{"formula": "C20H13N3S", "sg": "P-1", "xc": "r2SCAN+rVV10", "electron effective mass m_n* (density of states) [mₑ]": 3.1, "conduction-band effective DOS at room temperature [per cm³]": 1.4e+20, "energy offset of the second conduction band from the first [eV]": 0.09, "m_h [mₑ]": 2.5, "valence band DOS mass [mₑ]": 4.1, "valence-band effective DOS at room temperature [per cm³]": 2.1e+20}
{"formula": "Mg4Ga2N", "sg": "I41/amd", "xc": "DFT-r2SCAN", "unscreened plasma energy of the conduction electrons [eV]": 3.84, "minimum unscreened plasma energy over polarizations [eV]": 2.05, "lowest plasmon energy [eV]": 13.36, "fraction of incident sunlight absorbed by an opaque specimen [%]": 45, "daylight transmission at 10 nm thickness [%]": 15, "spectral width of the hyperbolic regime [eV]": 0.20}
{"formula": "Ag2InSe3", "sg": "Cc", "xc": "r2SCAN+rVV10", "calculated E_gap [eV]": 0.00}
{"formula": "LiAcOI2", "sg": "P4/nmm", "xc": "r2SCAN shifted to the HSE06 gap + spin-orbit coupling", "photon energy at which the direct absorption coefficient reaches 1 μm⁻¹ [eV]": 4.79, "calculated energy difference ΔE (absorption onset minus band gap) [eV]": 0.85, "photon energy at which the direct absorption coefficient reaches 10 μm⁻¹ [eV]": 5.24, "coefficient of direct absorption for 589 nm light [per μm]": 0.00, "theoretical maximum power conversion efficiency of a 0.5 μm thick solar cell from direct absorption [%]": 0.0}